crystal & space group & case & theory & result \\
\hline
hexagonal VSi₂ & P6₂22 & anti-site disordering, S_LRO = 0.76, versus 1 for the ordered crystal and 0 for random site occupancy & r2SCAN on PBEsol geometries & approximate percentage of the projected density of states at EF on V atoms 89 %; approximate percentage of the projected density of states at EF on Si atoms 11 % \\
TiSi2 & Fddd & randomly placed interstitial H atoms, 2.9 per 100 lattice sites & r2SCAN on PBEsol geometries & approximate percentage of the projected density of states at EF on Ti atoms 82 %; approximate percentage of the projected density of states at EF on Si atoms 18 %; approximate percentage of the projected density of states at EF on H atoms 0.0 % \\